Calculated properties

compound; symmetry; case; method; remark; result; expt.
B2 RuHf; -; -; DFT-r2SCAN; -; "S-wave velocity of the polycrystalline material 2.812 km/s; Debye temperature ΘD from the average sound velocity 364.5 K"; -
MgVPBr; P4/mmm; -; DFT-PBE; -; cell volume per atom 19.2 Å³ per atom; -
β-Sn3N4; -; -; DFT-PBE; without LO-TO splitting; highest phonon wavenumber at q = 0 (without LO–TO splitting) 729 cm^-1; -
ordered MoSe1.5Te0.5; P3m1, No. 156; -; rev-vdW-DF2; -; "a 3.360 Å; c lattice constant 13.27 Å; density ρ 7.121 g cm⁻³; mean nearest-neighbor separation 2.575 Å; minimum first-shell coordination distance d_min of Mo 2.541 Å; largest Mo–ligand distance in the first coordination shell 2.714 Å"; -
LaTiO3; P3m1; -; DFT-PBE; -; "mean density of states in a window of roughly ±0.2 eV centred on EF 0.465 states/eV per atom; spin polarization ratio near the Fermi energy 98.89 %; largest atomic spin magnetic moment 0.917 μB"; LaTiO3 (Pnma): ordered moment = 0.45 μB (for Ti, 10 K, G-type antiferromagnet, powder neutron diffraction)
MgZnSSe; P3m1, No. 156; -; AM05; -; calculated band-gap energy 2.02 eV; -
indium gallium selenide In2GaSe3; -; freestanding sheet; HSE06@PBE; -; electron affinity (EA) 3.85 eV; -
diamond (C); -; -; PBEsol+D3; -; directional harmonic mean hole mass ⟨1/mh*⟩⁻¹ 0.346 m_e; hole mass = 1.1 m_e (diamond, single crystal, effective mass from Hall data, natural p-type, Hall measurements)